Formula	Symmetry	Functional	Total magnetic moment per atom [μB/atom]
K4Ta6O17	Amm2	r2SCAN	0.00